DFT results

compound & space group & system & method & remark & magnetic moment [μB per atom] & experimental value \\
\hline
Fe$_{7}$Co$_{5}$PtNi & P4mm, no. 99 & 20 GPa & OFR2 & - & 2.1 & - \\
Fe$_{6}$Co$_{2}$PtNi & P4mm, no. 99 & - & PBEsol+SOC & - & 2.0 & - \\
ZrMnZn$_{3}$Hg & R3m, no. 160 & [0001] axis strained uniaxially by +0.8% & r2SCAN & - & 0.3 & - \\
USb2 & Pnma & - & HSE12s & - & 0.7 & - \\
ordered Zr$_{0.5}$Ti$_{0.5}$Co & Fm$\bar{3}$m, no. 225 & (111) in-plane biaxial strain of -2.4%, no out-of-plane cell relaxation & PBEsol & - & 0.0 & - \\
Cs$_{2}$FeF$_{6}$ & P$\bar{3}$m1, no. 164 & spin-polarized, FM & HSE12s & - & 0.4 & - \\
Co$_{3}$N & P6$_{3}$22, no. 182 & -0.5% (11$\bar{2}$0) biaxial strain & vdW-DF2 & - & 0.5 & - \\
KH3Cu2S2O10 & C2/m & - & LDA+U & - & 0.1 & - \\
SrV$_{10}$O$_{15}$ & Cmce, no. 64 & +3% [010] uniaxial strain, lateral dimensions fixed & PBEsol & - & 0.2 & - \\
β-LiVPO$_{5}$ & - & - & PBEsol & - & 0.1 & - \\
CaMoF$_{6}$ & Fm$\bar{3}$m, no. 225 & - & vdW-DF-C09 & - & 0.2 & - \\
NiPt & Pmma, no. 51 & 9 GPa & TM & - & 0.5 & NiPt (disordered, Fm-3m) at ambient pressure: saturation moment per atom 0.25 μB (disordered, vibrating sample magnetometer) \\
MgCu$_{2}$Zn$_{3}$O$_{6}$ & P31m, no. 157 & - & LDA & - & 0.2 & - \\
LaScRu$_{2}$O$_{6}$ & R3, no. 146 & - & r2SCAN & - & 0.2 & - \\
KMnVF6 & P312 & - & rev-vdW-DF2+U & - & 0.8 & - \\
K$_{2}$NaFeBr$_{6}$ & Fm$\bar{3}$m, no. 225 & - & r2SCAN & not the ground state & 0.5 & - \\
B2 TiAu & Pm-3m & at 7.5 GPa & MS0 & doubtful & 0.5 & - \\
gamma′-Ni$_{3}$Al & - & - & PBEsol & - & 0.2 & saturation moment per atom 0.0575 μB (L12) \\
Ce$_{3}$Pt$_{4}$Ge$_{2}$Si$_{2}$ & Immm, no. 71 & 3 GPa & PBEsol & - & 0.0 & - \\
Mn$_{3}$Ge & Pm$\bar{3}$m, no. 221 & under +4.5% shear between [001] and [110] & r2SCAN & - & 2.3 & unstrained Mn3Ge (D0_22, I4/mmm): saturation moment per atom 0.23 μB (298 K, composition Mn3.4Ge) \\
CoPd$_{4}$Ni$_{2}$Au & P4mm, no. 99 & - & LDA & - & 0.6 & - \\
Fe$_{7}$Co$_{3}$PdNi$_{3}$ & P4mm, no. 99 & under +1.8% shear between [001] and [100] & PBEsol & - & 1.8 & - \\
NbCo$_{2}$Fe & P4/mmm, no. 123 & - & r2SCAN & not the ground state; doubtful: it relaxed to a cell whose proportions differ from the given one's by over 8% & 1.6 & - \\
Ti$_{2}$Co$_{3}$Sn$_{2}$ & R3m, no. 160 & - & r2SCAN & - & 0.1 & - \\
Mn$_{2}$IrRh$_{2}$PtAl$_{2}$ & I$\bar{4}$, no. 82 & - & r2SCAN+rVV10 & - & 1.1 & - \\
LaMnGe & Pmmn, no. 59 & moments aligned in the same direction & LDA & - & 0.6 & - \\
HoSCl & Pmmn, no. 59 & [001] axis strained uniaxially by +1.5% & rev-vdW-DF2 & - & 1.3 & - \\
Ce$_{2}$CN$_{2}$O$_{2}$ & P$\bar{3}$m1, no. 164 & cell parameters taken from Yb$_{2}$CN$_{2}$O$_{2}$ & TASK & - & 0.3 & - \\
CrNi2Al3 & P4/mmm & +1% biaxial strain in the (001) plane & BEEF-vdW & not the ground state & 0.0 & - \\
Cr$_{3}$AgS$_{8}$ & C2/m, no. 12 & - & LDA & - & 0.2 & - \\
MgCdCo2Ni2In2 & P-4m2 & at 6 GPa & HSE06 & - & 0.4 & - \\
MnPt$_{7}$ & Cmmm, no. 65 & - & WC & - & 0.5 & - \\